Simulation summary

Compound & Symmetry & System & Functional & Transition level above valence band (+1/0) [eV] & Transition level below conduction band (+1/0) [eV] & Transition level above valence band (0/-1) [eV] & Transition level below conduction band (0/-1) [eV] \\
\hline
monoclinic lanthanum zirconate & #12 & Nb-on-Zr substitution & DFT-HSE06 & 4.49 & 1.14 & 5.24 & 0.40 \\